the gas-phase dissociative ionization e⁻ + HfH2Cl → HfHCl + H⁺ + 2 e⁻ by B2GP-PLYP-D3(BJ)//ωB97X-D3(BJ) (remark: not checked against measurements) -> thermochemical threshold energy at 0 K 16.70 eV
gas-phase dissociative electron attachment e⁻ + CF3C≡CF → C3F3 + F⁻, parent molecule: tetrafluoropropyne by ωB97M-V//ωB97X-D3(BJ) (remark: not checked against measurements) -> thermochemical threshold energy at 0 K 1.65 eV
EI fragmentation of gaseous Ir(NO) to Ir⁺ (Ir(NO) + e⁻ → Ir⁺ + NO + 2e⁻) by B2GP-PLYP-D3(BJ)//ωB97X-D3(BJ) (remark: not checked against measurements; includes a large, rough spin-orbit shift; a ground state's spin is unsure) -> thermochemical threshold energy at 0 K 12.21 eV
electron-induced dipolar dissociation of gaseous MoH2F2 into H⁻ and MoHF2⁺ by CCSD(T)//ωB97X-D3(BJ) (remark: not checked against measurements; a ground state's spin is unsure) -> thermochemical threshold energy at 0 K 10.84 eV
gas-phase dissociative ionization e⁻ + BMe2(OSiMe3) → BMe(OSiMe3)⁺ + CH3 + 2 e⁻ by r2SCAN-D4//ωB97X-D3(BJ) (remark: not checked against measurements) -> thermochemical threshold energy at 0 K 9.17 eV
gas-phase ion-pair formation e⁻ + SnMe3(iPr) → SnMe3⁻ + iPr⁺ + e⁻ by ωB97M-V//ωB97X-D3(BJ) (remark: not checked against measurements) -> thermochemical threshold energy at 0 K 8.33 eV
gas-phase dissociative electron attachment e⁻ + Sb(vinyl)Cl2 → SbCl2⁻ + C2H3 by ωB97M-V//ωB97X-D3(BJ) (remark: not checked against measurements; a ground state's spin is unsure) -> thermochemical threshold energy at 0 K 0.93 eV
gas-phase dissociative electron attachment e⁻ + Te2 → Te⁻ + Te, parent molecule: ditellurium by r2SCAN-D4//ωB97X-D3(BJ) (remark: not checked against measurements) -> thermochemical threshold energy at 0 K 0.68 eV
gas-phase ion-pair formation e⁻ + BMe2(NH2) → BMe2⁺ + NH2⁻ + e⁻ by r2SCAN-D4//ωB97X-D3(BJ) (remark: not checked against measurements) -> thermochemical threshold energy at 0 K 11.07 eV
the gas-phase dissociative electron attachment e⁻ + Hf(NMe2)(OEt) → Hf(NMe2) + OEt⁻ by PBE0-D3(BJ)//ωB97X-D3(BJ) (remark: not checked against measurements) -> thermochemical threshold energy at 0 K 3.49 eV
gas-phase ion-pair formation e⁻ + Pt(CO)2(CNMe) → Pt(CO)2⁺ + CNMe⁻ (as loosely held pieces) + e⁻, CNMe: methyl isocyanide by ωB97M-V//ωB97X-D3(BJ) (remark: not checked against measurements; far from the other functionals) -> thermochemical threshold energy at 0 K 10.07 eV
the gas-phase ion-pair formation e⁻ + Ga(O)H → GaO⁺ + H⁻ + e⁻ by B2GP-PLYP-D3(BJ)//ωB97X-D3(BJ) (remark: not checked against measurements) -> thermochemical threshold energy at 0 K 12.49 eV
gas-phase dissociative ionization e⁻ + Cu(hfac)(vtms) → Cu(vtms) + hfac⁺ (rearranged) + 2 e⁻, hfac: hexafluoroacetylacetonato, vtms: vinyltrimethylsilane by PBE0-D3(BJ)//ωB97X-D3(BJ) (remark: not checked against measurements) -> thermochemical threshold energy at 0 K 15.15 eV
the gas-phase dissociative electron attachment e⁻ + GeH(GeH3) → GeH + GeH3⁻ by PBE0-D3(BJ)//ωB97X-D3(BJ) (remark: not checked against measurements) -> thermochemical threshold energy at 0 K 0.76 eV
gas-phase ion-pair formation e⁻ + SbH2(NEtMe) → SbH(NEtMe)⁺ + H⁻ + e⁻ by r2SCAN-D4//ωB97X-D3(BJ) (remark: not checked against measurements) -> thermochemical threshold energy at 0 K 8.50 eV
gas-phase electron-impact dissociative ionization GeH4 + e⁻ → H⁺ + GeH3 + 2e⁻ by PBE0-D3(BJ)//ωB97X-D3(BJ) (remark: not checked against measurements) -> thermochemical threshold energy at 0 K 17.10 eV
gas-phase dissociative electron attachment e⁻ + SiH3(iPr-amd) → SiH3⁻ + iPr-amd, iPr-amd: N,N'-diisopropylacetamidinato by PBE0-D3(BJ)//ωB97X-D3(BJ) (remark: not checked against measurements) -> thermochemical threshold energy at 0 K 2.40 eV
the gas-phase dissociative electron attachment e⁻ + IrF(NH2) → Ir(NH2)⁻ + F by ωB97M-V//ωB97X-D3(BJ) (remark: not checked against measurements; a ground state's spin is unsure) -> thermochemical threshold energy at 0 K 3.80 eV
the gas-phase dissociative ionization e⁻ + GeMe2(OMe)2 → GeMe(OMe)2 + CH3⁺ + 2 e⁻ by r2SCAN-D4//ωB97X-D3(BJ) (remark: not checked against measurements) -> thermochemical threshold energy at 0 K 13.29 eV
gas-phase electron-impact dissociative ionization PdOBr + e⁻ → Br⁺ + PdO + 2e⁻ by r2SCAN-D4//ωB97X-D3(BJ) (remark: not checked against measurements) -> thermochemical threshold energy at 0 K 14.86 eV
the gas-phase dissociative electron attachment e⁻ + TiCp(NH2)3 → Ti(NH2)3 + Cp⁻ by ωB97M-V//ωB97X-D3(BJ) (remark: not checked against measurements) -> thermochemical threshold energy at 0 K 1.37 eV
gas-phase dissociative electron attachment e⁻ + AsH2Et → AsH2⁻ + C2H5 by CCSD(T)//ωB97X-D3(BJ) (remark: not checked against measurements) -> thermochemical threshold energy at 0 K 1.32 eV
gas-phase dissociative electron attachment e⁻ + Si(CH2SiMe3)F3 → Si(CH2SiMe3)F2 + F⁻ by PBE0-D3(BJ)//ωB97X-D3(BJ) (remark: not checked against measurements) -> thermochemical threshold energy at 0 K 3.54 eV
the gas-phase dissociative ionization e⁻ + GeMe3(Me-amd) → GeMe3 + Me-amd⁺ (rearranged) + 2 e⁻, Me-amd: N,N'-dimethylacetamidinato by ωB97M-V//ωB97X-D3(BJ) (remark: not checked against measurements) -> thermochemical threshold energy at 0 K 11.58 eV
the gas-phase dissociative ionization e⁻ + NiOBr → NiO⁺ + Br + 2 e⁻ by PBE0-D3(BJ)//ωB97X-D3(BJ) (remark: not checked against measurements) -> thermochemical threshold energy at 0 K 12.20 eV
electron-attachment-induced cleavage of vapor-phase BHI2 into neutral BI2 and the atomic hydrogen anion by B2GP-PLYP-D3(BJ)//ωB97X-D3(BJ) (remark: not checked against measurements) -> thermochemical threshold energy at 0 K 3.72 eV
electron-induced cleavage of a free P(NH2)3 molecule into neutral P(NH2)2, the NH2⁺ fragment ion and 2 outgoing electrons by B2GP-PLYP-D3(BJ)//ωB97X-D3(BJ) (remark: not checked against measurements) -> thermochemical threshold energy at 0 K 14.51 eV
gas-phase dissociative electron attachment e⁻ + SnMe2(NMe2) → SnMe(NMe2) + CH3⁻ by ωB97M-V//ωB97X-D3(BJ) (remark: not checked against measurements) -> thermochemical threshold energy at 0 K 1.18 eV
dissociative electron ionisation of an isolated ZrH2Cl2 molecule into ZrHCl2⁺, atomic hydrogen and 2 outgoing electrons by PBE0-D3(BJ)//ωB97X-D3(BJ) (remark: not checked against measurements) -> thermochemical threshold energy at 0 K 10.48 eV
fragmentation of an isolated As(OH)3 molecule into As(OH)2⁻ and OH upon electron attachment by ωB97M-V//ωB97X-D3(BJ) (remark: not checked against measurements) -> thermochemical threshold energy at 0 K 3.11 eV
the gas-phase ion-pair formation e⁻ + GeCl3 → GeCl2⁺ + Cl⁻ + e⁻ by PBE0-D3(BJ)//ωB97X-D3(BJ) (remark: not checked against measurements) -> thermochemical threshold energy at 0 K 8.54 eV
the gas-phase dissociative electron attachment e⁻ + SiF4(NH3) → SiF3(NH3) + F⁻ by ωB97M-V//ωB97X-D3(BJ) (remark: not checked against measurements) -> thermochemical threshold energy at 0 K 3.55 eV